Simulation summary

Pt2SiGe [Pmc21]; DFT (PBE); density of states N(E) averaged over approximately E<sub>F</sub> ± 0.2 eV 0.245 states/eV per atom
Sr<sub>2</sub>NbSnO<sub>6</sub> (strontium niobium tin oxide) [P4/mmm, #123]; AM05; density of states N(E) averaged over approximately E<sub>F</sub> ± 0.2 eV 0.406 states/eV per atom
CsCuBr3 [P63/mmc]; WC; density of states N(E) averaged over approximately E<sub>F</sub> ± 0.2 eV 0.865 states/eV per atom; largest local spin magnetic moment μ<sub>spin</sub> 0.236 μB
InAgSe (indium silver selenide) [P4/mmm, #123], in the InNaSe lattice; DFT (PBE) (remark: doubtful); density of states N(E) averaged over approximately E<sub>F</sub> ± 0.2 eV 0.354 states/eV per atom; average v<sub>F</sub> 6.163 10⁵ m/s
TaO<sub>2</sub> (tantalum oxide) [I4<sub>1</sub>/amd, #141]; DFT-LDA; density of states N(E) averaged over approximately E<sub>F</sub> ± 0.2 eV 0.218 states/eV per atom
ScMgGe [P63/mmc]; rSCAN; density of states N(E) averaged over approximately E<sub>F</sub> ± 0.2 eV 0.378 states/eV per atom
PdNiSn<sub>2</sub> intermetallic [P2<sub>1</sub>/m, #11]; DFT (PBE); density of states N(E) averaged over approximately E<sub>F</sub> ± 0.2 eV 0.352 states/eV per atom
delta′-Ti<sub>2</sub>N, +1% biaxial strain parallel to (100); DFT (PBE); density of states N(E) averaged over approximately E<sub>F</sub> ± 0.2 eV 0.408 states/eV per atom
Ni<sub>4</sub>GeSi<sub>3</sub> [R3, #146], -3.6% biaxial strain parallel to (0001); DFT-LDA; density of states N(E) averaged over approximately E<sub>F</sub> ± 0.2 eV 0.427 states/eV per atom; E<sub>strained</sub> − E<sub>unstrained</sub> 26.44 meV atom⁻¹; average in-plane stress (tensile positive) -10.28 GPa
TiPt<sub>3</sub>Si<sub>4</sub> (titanium platinum silicide) [Pm, #6], -1.5% biaxial strain parallel to (001); DFT (r2SCAN) (remark: doubtful: the average over energy may be far from the value at the Fermi level itself, and can even change the other way); density of states N(E) averaged over approximately E<sub>F</sub> ± 0.2 eV 0.514 states/eV per atom
D022 VNi<sub>3</sub> [I4/mmm, #139], +1% uniaxial strain parallel to [001]; WC; density of states N(E) averaged over approximately E<sub>F</sub> ± 0.2 eV 0.673 states/eV per atom; average v<sub>F</sub> 2.728 10⁵ m/s
TaNb<sub>4</sub>N<sub>5</sub> (tantalum niobium nitride) [R-3m, #166], at p = 4 GPa; DFT (PBEsol); density of states N(E) averaged over approximately E<sub>F</sub> ± 0.2 eV 0.449 states/eV per atom
RuRhAl<sub>2</sub> intermetallic [P4/mmm, #123]; DFT (PBEsol); density of states N(E) averaged over approximately E<sub>F</sub> ± 0.2 eV 0.405 states/eV per atom; average v<sub>F</sub> 5.773 10⁵ m/s
BaSr<sub>3</sub>Pb<sub>4</sub> intermetallic [Cm, #8]; DFT (PBE); density of states N(E) averaged over approximately E<sub>F</sub> ± 0.2 eV 0.459 states/eV per atom
Cu2AsBr [P3m1]; PBE+D3(BJ); density of states N(E) averaged over approximately E<sub>F</sub> ± 0.2 eV 0.339 states/eV per atom; average v<sub>F</sub> 5.164 10⁵ m/s
In<sub>3</sub>AlNSb<sub>3</sub> [Pmm2, #25], +1% biaxial strain in (001), no Poisson relaxation; PBE+D3(BJ); density of states N(E) averaged over approximately E<sub>F</sub> ± 0.2 eV 0.197 states/eV per atom; E<sub>strained</sub> − E<sub>unstrained</sub> 2.024 meV atom⁻¹; average in-plane stress (tensile positive) 1.157 GPa
Sn<sub>2</sub>TiTaO<sub>6</sub> (tin titanium tantalum oxide) [Pmm2, #25]; rev-vdW-DF2 (remark: doubtful: a missing or small moment may come from starting with too little spin, or none); density of states N(E) averaged over approximately E<sub>F</sub> ± 0.2 eV 0.361 states/eV per atom
TaCrMoC<sub>3</sub> (tantalum chromium molybdenum carbide) [P3m1, #156], -2% biaxial strain parallel to (0001); DFT (PBE); density of states N(E) averaged over approximately E<sub>F</sub> ± 0.2 eV 0.486 states/eV per atom; spin polarization near the Fermi level 4.89 %; largest local spin magnetic moment μ<sub>spin</sub> 1.437 μB; E<sub>strained</sub> − E<sub>unstrained</sub> 13.05 meV atom⁻¹; average in-plane stress (tensile positive) -10.53 GPa
HfZrTaSe<sub>6</sub> (hafnium zirconium tantalum selenide), two-dimensional (2D) nanosheet; DFT-LDA (remark: doubtful); density of states N(E) averaged over approximately E<sub>F</sub> ± 0.2 eV 0.432 states/eV per atom
PbSiGe2 [P3m1], on the lattice of SnSiGe2; DFT (PBE); density of states N(E) averaged over approximately E<sub>F</sub> ± 0.2 eV 0.138 states/eV per atom
Ni<sub>2</sub>Bi<sub>3</sub> intermetallic [P-3m1, #164]; AM05; density of states N(E) averaged over approximately E<sub>F</sub> ± 0.2 eV 0.647 states/eV per atom
bcc Ta; DFT (PBEsol); density of states N(E) averaged over approximately E<sub>F</sub> ± 0.2 eV 1.303 states/eV per atom; average v<sub>F</sub> 6.131 10⁵ m/s; isotropic shear modulus μ (Hill approximation) 69.64 GPa; Young's modulus E in the Hill approximation 188.0 GPa; second-order elastic constant C<sub>11</sub> 288.4 GPa; second-order elastic constant C<sub>12</sub> 169.6 GPa [experiment: shear modulus = 69.2 GPa (bcc), Young's modulus = 186 GPa (bulk), C11 = 267 GPa (single crystal, 300 K), C12 = 154.5 GPa (bcc, 298 K)]
fcc Ir [Fm-3m]; rSCAN; density of states N(E) averaged over approximately E<sub>F</sub> ± 0.2 eV 0.875 states/eV per atom; average v<sub>F</sub> 8.273 10⁵ m/s
PdNb2S6, sheet; DFT (r2SCAN); density of states N(E) averaged over approximately E<sub>F</sub> ± 0.2 eV 0.135 states/eV per atom
CuSn<sub>3</sub>O<sub>4</sub> (copper tin oxide) [P4mm, #99], +4.5% biaxial strain parallel to (100); DFT-LDA; density of states N(E) averaged over approximately E<sub>F</sub> ± 0.2 eV 0.229 states/eV per atom; average in-plane stress (tensile positive) 2.935 GPa
rock-salt HfC [Fm-3m]; DFT (PBEsol); density of states N(E) averaged over approximately E<sub>F</sub> ± 0.2 eV 0.142 states/eV per atom
TaNb2C3 [R32]; revPBE; density of states N(E) averaged over approximately E<sub>F</sub> ± 0.2 eV 0.840 states/eV per atom
RbTiSSe [Pmm2, #25]; DFT-LDA; density of states N(E) averaged over approximately E<sub>F</sub> ± 0.2 eV 0.754 states/eV per atom; average v<sub>F</sub> 1.345 10⁵ m/s; spin polarization near the Fermi level 64.41 %; largest local spin magnetic moment μ<sub>spin</sub> 0.658 μB
MoC (molybdenum carbide) [P6<sub>3</sub>/mmc, #194], at p = 10 GPa; DFT (PBEsol); density of states N(E) averaged over approximately E<sub>F</sub> ± 0.2 eV 0.367 states/eV per atom; average v<sub>F</sub> 3.695 10⁵ m/s
Ge2Ga2Te5 [P-3m1]; DFT (r2SCAN); density of states N(E) averaged over approximately E<sub>F</sub> ± 0.2 eV 0.337 states/eV per atom
CaFeO2 [P4/mmm]; DFT (r2SCAN); density of states N(E) averaged over approximately E<sub>F</sub> ± 0.2 eV 0.324 states/eV per atom; average v<sub>F</sub> 3.936 10⁵ m/s; spin polarization near the Fermi level -66.43 %; largest local spin magnetic moment μ<sub>spin</sub> 3.216 μB
CrNbN<sub>2</sub> (chromium niobium nitride) [R-3m, #166], at p = 20 GPa; DFT (r2SCAN) (remark: doubtful: it relaxed to a cell whose proportions differ from the given one's by over 8%); density of states N(E) averaged over approximately E<sub>F</sub> ± 0.2 eV 0.486 states/eV per atom; average v<sub>F</sub> 4.362 10⁵ m/s; spin polarization near the Fermi level 40.16 %; largest local spin magnetic moment μ<sub>spin</sub> 2.599 μB